Computed values

Hg3Sb2F12 (space group P-1) / r2SCAN+D4 / net magnetization 0.00 μ_B/atom
epsilon-TaN (space group P-62m) / DFT (r2SCAN) / minimum principal-axis plasma energy ħω_p,min 3.21 eV / fraction of incident solar radiation absorbed by a flat surface 54 % / plasmonic quality factor −ε_1/ε_2 at 633 nm 0.00 / power reflection coefficient at 633 nm 43 %